Simulation summary

With LAK on r2SCAN geometries, we obtain for an O atom (bonded to 3 In; 3.10 Å from the defect) at an O vacancy (charge 0; the missing O was bonded to 3 In and 1 Zn; nearest metals In at 1.6 Å, In at 2.1 Å, In at 2.4 Å, Zn at 2.7 Å and In at 3.7 Å) in amorphous In-Zn-O with In:Zn = 2:1 (remark: such values missed their lab check; a learned potential made the glass; it may ionize in a larger cell) a NQCC C_Q for ¹⁷O of 3.49 MHz.

Calculations on an O atom (bonded to 1 Ga and 3 Zn; 3.06 Å from the defect) at an O vacancy holding one H (charge -1; as H on metal; the missing O was bonded to 4 In; nearest metals In at 1.7 Å, In at 1.8 Å, In at 2.2 Å, In at 2.4 Å and Zn at 3.2 Å) in amorphous In-Ga-Zn oxide (In:Ga:Zn = 5:1:3) with LAK on r2SCAN geometries (remark: such values missed their lab check; a learned potential made the glass; it may ionize in a larger cell; metals trap two of the electrons, and in HSE06 such forms are almost never as stable as charge +1) yield a NQCC C_Q for ¹⁷O of -1.41 MHz.